Calculated properties

- the reaction NH3* → NH2* + H* on Mo(110) precovered with 4.5 N(CH3)2 per nm², 1.12 nm² cell: harmonic transition-state theory on r2SCAN+rVV10//rev-vdW-DF2 (remark: the same calculation in rev-vdW-DF2 missed its lab check on clean surfaces' barriers; the barrier may be too high, as the path starts above the reactants' lowest state; the layer rearranges into a higher form than its reference, and a lower one may exist; any barrier to entering the layer is left out) log10 of the reactive sticking coefficient at 300 °C, neglecting site blocking by the layer -3.6
- dissociation of adsorbed RuO2 into adsorbed RuO and O on CO-precovered Ru(0001) (3.9 CO per nm²), simulation cell of 1.02 nm² in the surface plane: harmonic transition-state theory on r2SCAN+rVV10//rev-vdW-DF2 (remark: the same calculation in rev-vdW-DF2 missed its lab check on clean surfaces' barriers; any barrier to entering the layer is left out) log10 of the reactive sticking coefficient at 300 °C, neglecting site blocking by the layer 0.0